compound & symmetry & system & functional & remark & result & experiment \\
\hline
magnesium metasilicate ilmenite & - & Hf on the Mg site, on 1 of 14 sublattice sites & AM05 & - & cell spin magnetic moment 1.999 μ_B & - \\
KLi2SbSe4 & I-42m & Br on the Se site, on 1 of 16 sublattice sites & DFT-HSE06 & - & theoretical E_gap (HOMO-LUMO) 0.768 eV; cell spin magnetic moment 1 μ_B; largest atomic spin magnetic moment 0.277 μ_B & - \\
scandium gold oxide (Sc3AuO) & I4/mcm & neutral O vacancy, 30-site supercell & DFT-r2SCAN & - & electronic DOS in a window of about ±0.4 eV centered on the Fermi energy 0.421 states/eV per atom & - \\
Sr2Si2S5O & I4/mmm & - & DFT-PBEsol & - & V/N 18.0 Å³/atom & - \\
YInGeS4 & P21 & neutral In vacancy, 28-site supercell & DFT-PBEsol & - & average nearest-neighbor outward relaxation at the defect site 0.013 Å; largest displacement of a host atom 0.436 Å & - \\
LuCuAs2 & P4/nmm & - & DFT-PBEsol & - & V/N 17.3 Å³/atom & - \\
In2S3 & R-3c & Pd substituting for In, 25% Pd & DFT-HSE06 & doubtful: the cells may be in different spin or electronic states, so their differences needn't come from the stated change & theoretical largest spacing between adjacent energy levels near the Fermi level 1.062 eV; theoretical E_gap (HOMO-LUMO) 0.000 eV & undoped In2S3 (β, I41/amd): band gap = 2.0 eV \\
zirconium vanadium selenide (ZrVSe4) & P21 & - & OFR2 & doubtful: it includes the strain energy of another functional's geometry & formation energy per atom -0.94 eV atom⁻¹ & - \\